First-principles data

With hybrid DFT (HSE06), we obtain for the (100) surface of Sc3Se2S in Immm (3.7 Å film) a work function Φ of 3.15 eV.
Calculations on the (101̄0) surface of hexagonal Ga₂Au₃Pd₃ in P6̄2m, #189 (12.2-Å-thick slab) with DFT-PBEsol yield a work function Φ of 4.89 eV.
Calculations on the (101) surface of tetragonal CuUSb₂ in P4/nmm, #129 (3.9-Å-thick slab) with DFT-PBEsol yield a work function Φ of 4.36 eV.
Calculations on the (110) surface of TiW2Mn in F-43m (10.8 Å film) with DFT-PBEsol yield a work function Φ of 4.78 eV.
Calculations on the (001) surface of LaZrCu in Cmcm (7.4 Å film) with SOGGA yield a work function Φ of 3.42 eV.
With hybrid DFT (HSE06), we obtain for the (100) surface of tetragonal InY₂La in I4̄m2, #119 (9.5-Å-thick slab) a work function Φ of 3.04 eV.
With DFT (r2SCAN), we obtain for the (101) surface of NiSe in P42/mnm (9.3 Å film) a work function Φ of 5.25 eV.
With DFT (LDA), we obtain for a (10-10) film of Sr2CaAg6 (about 7 Å thick ({11-20} on the underlying hexagonal axes)) (remark: doubtful: the k-mesh, or the interpolation on it, may be too coarse) a work function Φ of 3.67 eV.
Calculations on the (001) surface of tetragonal VZrGe in I4/mmm, #139 (7.2-Å-thick slab) with vdW-DF-C09 yield a work function Φ of 2.74 eV.
With DFT (LDA), we obtain for the (100) surface of HfTi2C in Cmmm (11.4 Å film) a work function Φ of 4.21 eV.
Calculations on the (101) surface of tetragonal Ru₅Ti₄Ge in P4/mmm, #123 (11.9-Å-thick slab) with hybrid DFT (HSE06) yield a work function Φ of 3.54 eV.
With PBEsol+SOC, we obtain for the (110) surface of Mn4Co3Ni in P4/mmm (4.0 Å film) a work function Φ of 4.06 eV.
With DFT-PBEsol, we obtain for the (010) surface of monoclinic Al₃Ni₇ in C2/m, #12 (3.6-Å-thick slab) a work function Φ of 4.77 eV.
With hybrid DFT (HSE06), we obtain for the (110) surface of tetragonal Zn₂RuHf₃ in P4/mmm, #123 (6.9-Å-thick slab) a work function Φ of 4.39 eV.
Calculations on the (311) surface of fcc Ir in Fm-3m (3.5 Å film) with DFT-PBEsol yield a work function Φ of 5.29 eV. In experiments on Ir (Fm-3m), the work function is 5.27 eV (thermionic).
With HSE03, we obtain for the (110) surface of tetragonal Ni₅Ir₄ in I4/mmm, #139 (16.5-Å-thick slab) a work function Φ of 5.21 eV.
Calculations on the (110) surface of tetragonal Al₅Ni in P4/mmm, #123 (3.9-Å-thick slab) with HISS yield a work function Φ of 4.56 eV.
With DFT (r2SCAN), we obtain for the (110) surface of tetragonal W₄Nb₅ in I4/mmm, #139 (13.7-Å-thick slab) a work function Φ of 4.63 eV.
With DFT (r2SCAN), we obtain for the (110) surface of tetragonal Al₅Ir₄Ti in P4/mmm, #123 (4.2-Å-thick slab) a work function Φ of 4.79 eV.
With r²SCAN+SOC, we obtain for the (0001) surface of rhombohedral AgPt in R3̄m, #166 (9.4-Å-thick slab) a work function Φ of 4.72 eV.
With DFT (LDA), we obtain for the (110) surface of CoSn4 in Ccce (8.2 Å film) a work function Φ of 4.50 eV.
With DFT (r2SCAN), we obtain for the (001) surface of orthorhombic AlAg in Pmmn, #59 (4.7-Å-thick slab) a work function Φ of 4.11 eV.
Calculations on the (100) surface of Pt7Ni4 in P-1 (9.1 Å film) with DFT-PBEsol yield a work function Φ of 5.40 eV.
With DFT-PBEsol, we obtain for As substituting for S in a sheet of Re2SSeTe2 (1 in 6) (remark: doubtful: the cell isn't fully relaxed) a work function Φ of 4.96 eV.
With MVS, we obtain for the (100) surface of tetragonal GaPtMg₂Sr in I4mm, #107 (8.7-Å-thick slab) a work function Φ of 3.38 eV.
Calculations on the (101̄0) surface of trigonal Ga₆RhSr₂ in P3̄m1, #164 (10.4-Å-thick slab) with DFT (r2SCAN) yield a work function Φ of 2.71 eV.
Calculations on the (111) surface of cubic NiCo₃ in Pm3̄m, #221 (4.0-Å-thick slab) with DFT (LDA) yield a work function Φ of 5.09 eV.
With SOGGA, we obtain for the (101̄0) surface of rhombohedral BiSn₃Te₄ in R3̄m, #166 (6.6-Å-thick slab) a work function Φ of 4.01 eV.
With hybrid DFT (HSE06), we obtain for a (110) film of PtNb₈ (~14 Å thick, outermost Nb replaced by Ti) a work function Φ of 4.51 eV.
Calculations on the (110) surface of RuRhCo in I4mm (9.3 Å film) with HISS (remark: doubtful) yield a work function Φ of 4.34 eV.
With hybrid DFT (HSE06), we obtain for a (100) film of Rh₂Ge (~11 Å thick, outermost Rh replaced by Co) (remark: doubtful) a work function Φ of 4.32 eV.
Calculations on the (100) surface of FeCoPt in Imm2 (5.3 Å film) with DFT-PBEsol yield a work function Φ of 4.68 eV.